First-principles data

| Compound | Symmetry | Method | Remark | Result |
|---|---|---|---|---|
| Ti2Rh2CoCuAl2 | P-4m2 | DFT (PBEsol) | - | elastic tensor component C<sub>44</sub> 107.7 GPa; Hill-averaged Poisson ratio 0.327; longitudinal sound velocity v<sub>l</sub> (polycrystalline) 6.214 km/s; shear sound speed (polycrystalline) 3.153 km/s; θ<sub>D</sub>^el 443.6 K |
| In<sub>3</sub>CuLa<sub>4</sub> | P4/mmm | PET-OMat-S (machine-learned potential) | - | elastic tensor component C<sub>44</sub> 28.24 GPa; Hill-averaged Poisson ratio 0.327; longitudinal sound velocity v<sub>l</sub> (polycrystalline) 3.234 km/s; shear sound speed (polycrystalline) 1.639 km/s; θ<sub>D</sub>^el 177.5 K |
| Al<sub>5</sub>Ru<sub>2</sub>Co<sub>2</sub>Rh | P4/mmm | HSE06 hybrid DFT | - | elastic tensor component C<sub>44</sub> 133.8 GPa; Hill-averaged Poisson ratio 0.235; longitudinal sound velocity v<sub>l</sub> (polycrystalline) 7.232 km/s; shear sound speed (polycrystalline) 4.255 km/s; θ<sub>D</sub>^el 606.9 K |
| HfZrNbSe6 | P3m1 | PET-OMat-S (machine-learned potential) | doubtful: it relaxed to a cell whose proportions differ from the given one's by over 8% | elastic tensor component C<sub>44</sub> 46.26 GPa; Hill-averaged Poisson ratio 0.415; longitudinal sound velocity v<sub>l</sub> (polycrystalline) 3.958 km/s; shear sound speed (polycrystalline) 1.508 km/s; θ<sub>D</sub>^el 178.4 K |
| CoNbSi | R-3m | DFT (PBEsol) | - | elastic tensor component C<sub>44</sub> 82.60 GPa; Hill-averaged Poisson ratio 0.321; longitudinal sound velocity v<sub>l</sub> (polycrystalline) 6.567 km/s; shear sound speed (polycrystalline) 3.372 km/s; θ<sub>D</sub>^el 456.9 K |
| Ge<sub>4</sub>STe<sub>3</sub> | R3m | MACE-MPA-0 (machine-learned potential) | - | elastic tensor component C<sub>44</sub> 20.39 GPa; Hill-averaged Poisson ratio 0.294; longitudinal sound velocity v<sub>l</sub> (polycrystalline) 3.119 km/s; shear sound speed (polycrystalline) 1.684 km/s; θ<sub>D</sub>^el 187.3 K |
| TaMo2Si3C6 | P3m1 | PET-OMat-S (machine-learned potential) | - | elastic tensor component C<sub>44</sub> 52.39 GPa; Hill-averaged Poisson ratio 0.329; longitudinal sound velocity v<sub>l</sub> (polycrystalline) 6.987 km/s; shear sound speed (polycrystalline) 3.529 km/s; θ<sub>D</sub>^el 516.1 K |
| AgNi<sub>7</sub> | Fm-3m | DFT (PBEsol) | - | elastic tensor component C<sub>44</sub> 129.5 GPa; largest single-site spin moment (m<sub>max</sub>) 0.641 Bohr magnetons; Hill-averaged Poisson ratio 0.314; longitudinal sound velocity v<sub>l</sub> (polycrystalline) 5.825 km/s; shear sound speed (polycrystalline) 3.035 km/s; θ<sub>D</sub>^el 452.2 K |
| Mn<sub>3</sub>HgSe<sub>3</sub>Te | P3m1 | DFT (PBEsol) | not the ground state | elastic tensor component C<sub>44</sub> 11.47 GPa; largest single-site spin moment (m<sub>max</sub>) 4.404 Bohr magnetons; Hill-averaged Poisson ratio 0.384; longitudinal sound velocity v<sub>l</sub> (polycrystalline) 3.336 km/s; shear sound speed (polycrystalline) 1.448 km/s; θ<sub>D</sub>^el 162.7 K |
| Sc4IrCo | P4/mmm | MACE-MPA-0 (machine-learned potential) | - | elastic tensor component C<sub>44</sub> 31.83 GPa; Hill-averaged Poisson ratio 0.292; longitudinal sound velocity v<sub>l</sub> (polycrystalline) 4.327 km/s; shear sound speed (polycrystalline) 2.345 km/s; θ<sub>D</sub>^el 288.7 K |
| Sr4Zn | I4/mmm | PET-OMAD-S (machine-learned potential) | - | elastic tensor component C<sub>44</sub> 11.86 GPa; Hill-averaged Poisson ratio 0.213; longitudinal sound velocity v<sub>l</sub> (polycrystalline) 2.983 km/s; shear sound speed (polycrystalline) 1.801 km/s; θ<sub>D</sub>^el 170.8 K |
| Nb5W2 | R-3m | PET-MAD-S 1.6 (machine-learned potential) | - | elastic tensor component C<sub>44</sub> 35.61 GPa; Hill-averaged Poisson ratio 0.388; longitudinal sound velocity v<sub>l</sub> (polycrystalline) 4.111 km/s; shear sound speed (polycrystalline) 1.760 km/s; θ<sub>D</sub>^el 227.9 K |